Simulation summary

formula & symmetry & functional & formation energy [eV atom⁻¹] & observed \\
\hline
Ti₄C₂N & Cmmm, no. 65 & r2SCAN & -1.2 & - \\
AlSiSe3 & P-31m & r2SCAN+rVV10 & -0.7 & - \\
V₃SbO₁₀ & Pc, no. 7 & r2SCAN+rVV10 & -2.2 & - \\
Li₂VO₃ & C2/m, no. 12 & r2SCAN+U & -2.5 & - \\
Ca₃B₇C₁₃ & Pmm2, no. 25 & PBEsol & -0.2 & - \\
Ca₂PbH & P4/nmm, no. 129 & LDA & -0.6 & - \\
Ge₃N₄ (trigermanium tetranitride) & P31c, no. 159 & r2SCAN & -0.2 & Ge3N4 (phase not stated): formation enthalpy -65.3 kJ/mol (298 K) \\
CoCr(BO₃)₂ & R3̄, no. 148 & r2SCAN+U & -2.2 & - \\